| crystal | symmetry | theory | result |
|---|---|---|---|
| AlAuTi | P-6m2 | MACE-MPA-0 (machine-learned potential) | C44 49.33 GPa; Poisson's ratio ν_H in the Hill approximation 0.315; v_L (polycrystal) 4.676 km s⁻¹; polycrystalline shear wave velocity 2.432 km s⁻¹; Debye temperature Θ_D from the average sound velocity 315.9 K |
| InGa2Al2As5 | I-4m2 | PET-OMAD-S (machine-learned potential) | C44 43.02 GPa; Poisson's ratio ν_H in the Hill approximation 0.279; empirically estimated Vickers hardness 4.931 GPa; v_L (polycrystal) 4.731 km s⁻¹; polycrystalline shear wave velocity 2.621 km s⁻¹; Debye temperature Θ_D from the average sound velocity 302.0 K |
| Ag₃SbTe₃ | R3c | PET-OMAD-S (machine-learned potential) | C44 14.47 GPa; Poisson's ratio ν_H in the Hill approximation 0.341; v_L (polycrystal) 2.773 km s⁻¹; polycrystalline shear wave velocity 1.363 km s⁻¹; Debye temperature Θ_D from the average sound velocity 151.0 K |
| AuBaSnZn₂ | I4mm | SevenNet-l3i5 (machine-learned potential) | C44 12.03 GPa; Poisson's ratio ν_H in the Hill approximation 0.397; v_L (polycrystal) 2.848 km s⁻¹; polycrystalline shear wave velocity 1.177 km s⁻¹; Debye temperature Θ_D from the average sound velocity 135.2 K |
| HfNiSi2 | P4/nmm | PET-OMat-S (machine-learned potential) | C44 111.3 GPa; Poisson's ratio ν_H in the Hill approximation 0.245; v_L (polycrystal) 5.604 km s⁻¹; polycrystalline shear wave velocity 3.258 km s⁻¹; Debye temperature Θ_D from the average sound velocity 437.1 K |
| ScInN2 | I41/amd | PET-OMAD-S (machine-learned potential) | C44 130.9 GPa; Poisson's ratio ν_H in the Hill approximation 0.247; v_L (polycrystal) 7.032 km s⁻¹; polycrystalline shear wave velocity 4.074 km s⁻¹; Debye temperature Θ_D from the average sound velocity 589.6 K |
| Ag₃Sc₂ | I4/mmm | PET-OMat-S (machine-learned potential) | C44 42.92 GPa; Poisson's ratio ν_H in the Hill approximation 0.330 |
| Ag₅Sc | P-62m | PET-OMAD-S (machine-learned potential) | C44 28.70 GPa; Poisson's ratio ν_H in the Hill approximation 0.357; v_L (polycrystal) 4.052 km s⁻¹; polycrystalline shear wave velocity 1.911 km s⁻¹; Debye temperature Θ_D from the average sound velocity 247.9 K |